Simulation summary

We ran DFT (r2SCAN) on AlZr₃GeSiSe₃ in Pmn2₁, no. 31 and found that its modulus of rigidity is 76 GPa and its E-modulus is 186 GPa.
We ran DFT (r2SCAN) on Zr₂GaSi₂Sb in Cmcm, no. 63 and found that its modulus of rigidity is 81 GPa and its E-modulus is 197 GPa.
When Ca2Al2SiO7 in P212121 is calculated with DFT (r2SCAN), the modulus of rigidity is 55 GPa and the E-modulus is 142 GPa.
When Ti₃SnNb₂O₁₃ in P2/m, no. 10 is calculated with r2SCAN+U, the modulus of rigidity is 65 GPa and the E-modulus is 173 GPa.